Calculated properties

an O vacancy with added F near the interface of Al2O3 on cation-terminated In0.5Ga0.5As(001), 0.1 Å into the In0.5Ga0.5As from interface 1, the upper cation-terminated (001) face of In0.5Ga0.5As against Al2O3 / HSE (remark: one site in one model; shallow levels aren't counted; includes a wider rearrangement of the stack) / stable charge across the gap of In0.5Ga0.5As 1 e